{"compound": "LaZrAu2Ga2", "space_group": "P-6m2", "method": "r2SCAN meta-GGA", "permittivity at 633 nm (ε1)": 5.7, "permittivity at 633 nm (ε2)": 17}
{"compound": "Pt2Zn", "space_group": "P2/m", "method": "r2SCAN meta-GGA", "reflectance (450 nm) [%]": 58, "reflectance (550 nm) [%]": 62, "reflectance (633 nm) [%]": 64, "reflectance (650 nm) [%]": 64}